trigonal GaInP₂ (space group P3m1, No. 156) was studied in PBEsol, where its volume equals 22.6 Å3/atom.

Within HSE06, tetragonal BaGeSi₂Zn (space group I-4m2, No. 119) is found to have a computed band-gap energy of 0.00 eV.

Within PET-OMAD-S (machine-learned potential), orthorhombic HNaSn (space group Ama2, No. 40) is found to have a lowest zone-centre optic mode frequency (negative when imaginary) of 58.02 cm^-1.

Within HSE06+D3(BJ), orthorhombic InPS₃ (space group Cmc2₁, No. 36) (remark: without LO-TO splitting) is found to have a highest Γ-point phonon frequency of 460 cm^-1.

Within PET-OMAD-S+D3(BJ) (machine-learned potential), Mg2AgAlS4 (space group I-42m) is found to have a volume of 21.0 Å3/atom.

Within r2SCAN+D3(BJ), YAt3 (space group Cmcm) is found to have a ρ of 7.451 g/cc, an average nearest-neighbor distance of 3.189 Å, a length of lattice vector a of 4.222 Å, a b lattice parameter of 14.51 Å, a c lattice constant of 10.46 Å and an average bond length from Y to its 6 closest atoms of 3.203 Å.

Within PBEsol, tetragonal Cu₂HgPbS₄ (space group I-42m, No. 121) is found to have a volume of 21.6 Å3/atom.

Within HSE06+BSE, trigonal BiBr₆CsMg (space group P312, No. 149) is found to have a binding energy of the first direct exciton of 1.116 eV, a lowest dipole-allowed exciton energy of 3.382 eV and a BSE refractive index at 589 nm of 2.121.

Within r2SCAN, orthorhombic CuLaNiY (space group Amm2, No. 38) is found to have an electron-phonon mass enhancement parameter λ of 0.701 and an electron MFP at 300 K of 2.763 nm.

hexagonal Ag₆AlCd (space group P-6m2, No. 187) was studied in r2SCAN, where its ρ equals 9.450 g/cc, its average nearest-neighbor distance equals 2.873 Å, its length of lattice vector a equals 5.799 Å, its c lattice constant equals 4.746 Å and its average of the 12 shortest interatomic distances from the Cd site equals 2.906 Å.

Within r2SCAN, β-molybdenum disilicide (space group P6₂22, No. 180) ((10-10)-plane biaxial strain: -1.2%) is found to have a lowest zone-centre optic mode frequency (negative when imaginary) of 200.7 cm^-1.

ZrNi2P2 (space group P-3m1) was studied in PBEsol, where its resistivity ρ at 300 K equals 18.2 μΩ·cm.

orthorhombic CHf₃N₃Nb (space group Pmmm, No. 47) was studied in HSE06, where its N(E) within ~0.2 eV of EF equals 0.243 states/eV per atom, its G_VRH equals 179.7 GPa, its Young's modulus (Voigt–Reuss–Hill average) equals 445.6 GPa, its Voigt-Reuss-Hill Poisson ratio ν_VRH equals 0.240, its longitudinal sound velocity vl (polycrystalline) equals 6.537 km s⁻¹ and its polycrystalline shear wave velocity equals 3.825 km s⁻¹.

Within RPA@r2SCAN, monoclinic IrV₄ (space group C2/m, No. 12) is found to have a ΔHf of -0.32 eV atom⁻¹.

Within MACE-MPA-0 (machine-learned potential), trigonal Al₂As₄BIn (space group P3m1, No. 156) is found to have a G_VRH of 26.77 GPa, a Young's modulus (Voigt–Reuss–Hill average) of 71.23 GPa, an elastic constant C11 of 107.4 GPa, an elastic constant C12 of 57.95 GPa, an elastic constant C13 of 40.23 GPa and an elastic constant C33 of 139.2 GPa.

Within SOGGA11, orthorhombic Al₂BP₃ (space group Imm2, No. 44) (ε_biax = +2.25% in the (001) plane, all other strains zero) is found to have an energy relative to the unstrained structure of 11.95 meV/atom and an avg. in-plane stress (+ = tension) of 4.836 GPa.